Simulation summary

K2CaBr4 in C2/m, (100) surface, 6.1 Å film | DFT (r2SCAN) | ionization energy 6.28 eV